crystal, space group, case, functional, remark, result
ZB gallium monoarsenide, -, "Ti atom occupying a Ga lattice site (Ti_Ga), total magnetization (μB): 0 for q = +1, 1 for q = 0", DFT-r2SCAN, "such barriers missed their lab check, and real ones can be far lower", classical capture barrier from the configuration-coordinate curves (electron capture at charge +1) 0.61 eV; Marcus capture barrier (electron capture at charge +1) 0.58 eV; classical capture barrier from the configuration-coordinate curves (hole capture at charge 0) 0.20 eV; Marcus capture barrier (hole capture at charge 0) 0.19 eV
Ir, Fm-3m, "free-standing 3.11 nm thick (111) film, 14 atomic layers, with 7.8 H atoms/nm² adsorbed in an ordered layer on the top face", DFT-r2SCAN, -, height of H above the film's highest atom 1.59 Å; shortest distance from adsorbed H to Ir 1.59 Å
"amorphous multicomponent oxide with In, Ga and Zn cations in a mole ratio of 3:2:1", -, "O atom (bonded to 2 In and 1 Ga at 1.83 to 2.17 Å), undefected host, quenched structure no. 1", r2SCAN with semicore states, such values missed their lab check; a learned potential made the glass, quadrupole coupling C_Q of ¹⁷O 4.99 MHz
amorphous gallium-zinc oxide (1:5 Ga:Zn), -, "O atom (neighbours Ga at 1.88 Å (which has 4 O), Ga at 1.89 Å (4 O), Zn at 2.06 Å (3 O), Zn at 2.31 Å (4 O); 3.66 Å from the defect) at an O vacancy holding one H (charge 0; as H on metal; the missing O was bonded to 1 Ga and 3 Zn; nearest metals Ga at 1.6 Å, Zn at 2.0 Å, Zn at 2.1 Å, Zn at 2.8 Å and Ga at 3.2 Å)", HSE06 on r2SCAN geometries, a learned potential made the glass; this form is never the stable one in HSE06, net s spin on the atom (in its PAW sphere) 0.005 electrons; net p spin on the atom (in its PAW sphere) 0.027 electrons